hydroxylated m-HfO₂(1̄11) (2.3 terminal OH nm⁻², 2.3 bridging OH nm⁻²), reaction O-H* + Fe(iPr-amd)2 → O-Fe(iPr-amd)* + HiPr-amd (first ligand exchange; iPr-amd = N,N'-diisopropylacetamidinato), A = 1.31 nm² per surface cell by r2SCAN+rVV10 -> interatomic distance of the newly created Fe-O bond in the reaction product 1.90 Å